Simulation summary

## hydroxyl-terminated α-Al2O3(0001) at a bridging OH coverage of 15.3 nm⁻², F atom (in C5HF6O2, which has no bond to the surface; bonded to C; one of 6 alike) of reacted hexafluoroacetylacetone (enol) (split into C5HF6O2 (with no bond to the surface) and H (on O)), surface coverage 0.73 nm⁻²
r2SCAN on r2SCAN+rVV10 geometries results
remark: other products may be lower
Q_Bader of F (ground state): -0.67 e
final-state partial charge on F from Bader analysis, including the charge of the core hole: 0.07 e
increase in the adsorbate's Bader electron population with the core hole (an overestimate of the charge transfer): 0.05
initial-state F 1s CLS range over like atoms (max − min): 0.21 eV